Simulation summary

[PBEsol on HSE06 geometries] alpha-quartz germanium(IV) oxide (P3121), Si-F pair (Si_Ge–F_O), charge 0, spin 1/2, about C1 symmetry, nucleus: O with 2 Ge at 1.74 to 1.78 Å, 1.78 Å from the atom with the most spin (remark: this charge is never the stable one): isotropic ¹⁷O hyperfine coupling a = -58.4 MHz, axial ¹⁷O hyperfine coupling b (A∥ = a + 2b) = -20.5 MHz, quadrupole coupling eQVzz/h of ¹⁷O = -6.59 MHz, net spin on the atom (in its Voronoi cell) = 0.126 electrons